compound  symmetry  method  result
D019 GaTi3  P6_3/mmc  r²SCAN  ħω_p 2.5 eV; root mean square electron velocity on the Fermi surface 0.27 ×10⁶ m/s; electron–phonon coupling-weighted log-average phonon energy ħω_log 22 meV; coupling-weighted RMS phonon energy 25 meV; λ⟨ω²⟩ 170 meV²; phonon energy at which the cumulative electron-phonon coupling λ(ω) reaches half its total 25 meV
orthorhombic Rh8Sr3B6  Fmmm  r²SCAN  ωp (E ∥ a) 3.4 eV; plasma energy ħω_p in the b direction 3.3 eV; plasma frequency ωp along c 3.2 eV
Ho5S7  C2/m  r²SCAN  ħω_p 2.2 eV; root mean square electron velocity on the Fermi surface 0.62 ×10⁶ m/s; DOS at EF summed over both spin channels 0.11 per eV per atom; λep 0.26; transport electron-phonon coupling constant 0.32; phonon energy at which the cumulative transport electron-phonon coupling reaches half its total 14 meV
L12 ScIr3  Pm-3m  r²SCAN  ħω_p 6.4 eV; root mean square electron velocity on the Fermi surface 0.45 ×10⁶ m/s; electron–phonon coupling-weighted log-average phonon energy ħω_log 15 meV; coupling-weighted RMS phonon energy 16 meV; λ⟨ω²⟩ 230 meV²; phonon energy at which the cumulative electron-phonon coupling λ(ω) reaches half its total 14 meV